Formula & Method & Work per unit area to separate the interface into two free surfaces [J/m²] & Shortest nearest-neighbor distance across the interface [angstrom] & Interface dipole [eV] \\
\hline
cubic LaAlO$_3$(110) deposited on orthorhombic PtO$_2$(110) & r2SCAN+rVV10 & 2.19 & 2.00 & -2.05 \\